First-principles data

Calculations on Al2AsGa2N3 (space group Cmm2) with DFT (PBEsol) yield a frequency of the lowest Γ-point optical mode (negative values denote imaginary frequencies) of 131.4 1/cm.
Calculations on CaCdAl8O14 (space group C2) (+1.5% uniaxial strain along [010], other dimensions held) with DFT (r2SCAN) yield a low-frequency dielectric constant of 9.0.
Calculations on As3B4In2Sb3 (space group P3m1) with DFT-LDA yield a density of electronic states g(E) within roughly 0.4 eV on either side of the Fermi level of 0.125 states/eV per atom.
With MACE-MPA-0 (machine-learned potential), we obtain for Cu2NiP4PtSr4 (space group Imm2) (+2% biaxial strain in the (001) plane) a strain energy Es of 6.763 meV atom⁻¹ and a mean in-plane normal stress in the tension-positive convention of 2.493 GPa.
Calculations on L21 GaRu2Ti with hybrid DFT (HSE06) (remark: without LO-TO splitting) yield a top zone-centre optical mode of 228 1/cm.
Calculations on Ge2Ru2SrY (space group P4mm) with AM05 yield a density of electronic states g(E) within roughly 0.2 eV on either side of the Fermi level of 0.712 states/eV per atom.
With DFT (r2SCAN), we obtain for CuGePSe (space group R3m) a V/N of 20.3 Å³/atom.
Calculations on CrF6Rb (space group R-3) (-3.6% biaxial strain in the (0001) plane) with hybrid DFT (HSE06) (remark: without LO-TO splitting) yield a top zone-centre optical mode of 686 1/cm.